At the DFT-r2SCAN level, an O atom (bonded to 1 In, 1 Ga and 2 Zn at 1.86 to 2.25 Å) in amorphous InGaZnO4 of low density (5.53 g/cm³) (defect-free, quenched sample 6) (remark: such values missed their lab check; a learned potential made the glass; the sign means little, as η is near 1) shows a C_Q(¹⁷O) of 3.08 MHz and an EFG tensor asymmetry of 0.97.
According to DFT-r2SCAN, an O atom (bonded to 3 In; 3.75 Å from the defect) at an O vacancy (charge +2; the missing O was bonded to 4 In; nearest metals In at 2.2 Å, In at 2.5 Å, In at 2.9 Å, In at 3.0 Å and In at 3.6 Å) in amorphous form of In₂O₃ (remark: such values missed their lab check; a learned potential made the glass) has a C_Q(¹⁷O) of 5.50 MHz and an EFG tensor asymmetry of 0.42.
According to DFT-r2SCAN, an O atom (bonded to 3 In and 1 Zn; 2.63 Å from the defect) at interstitial H (charge -1; as H on metal; nearest metals In at 1.8 Å, Zn at 1.9 Å, In at 2.5 Å, In at 2.8 Å and Zn at 2.8 Å) in amorphous In-Zn oxide (In:Zn = 1:1) (remark: such values missed their lab check; a learned potential made the glass; usually not the lowest form at this charge) has a C_Q(¹⁷O) of -1.92 MHz and an EFG tensor asymmetry of 0.27.
At the LAK on r²SCAN geometries level, an O atom (bonded to 2 In, 1 Ga and 1 Zn; 3.92 Å from the defect) at interstitial H (charge -1; as a hydroxyl; nearest metals Ga at 2.4 Å, Zn at 2.5 Å, In at 2.6 Å, Zn at 2.7 Å and Ga at 3.1 Å) in amorphous indium gallium zinc oxide with an atomic ratio of In:Ga:Zn = 2:1:1 (remark: such values missed their lab check; a learned potential made the glass; metals trap two of the electrons, and in HSE06 such forms are almost never as stable as charge +1; includes a lasting rearrangement of the glass) shows a C_Q(¹⁷O) of 3.44 MHz.